Calculated properties

RPBE predicts that LuYO3 (space group P-3m1) has a theoretical smallest direct gap of 4.442 eV.